DFT results

Compound, Space group, Case, Functional, Remark, Substitution energy [eV]
Ta2W3S5Se5, Cm, "tellurium-on-selenium substitution (site 1 of 5), 1 in 15", optB86b-vdW, doubtful: it includes the strain energy of another functional's geometry, 0.8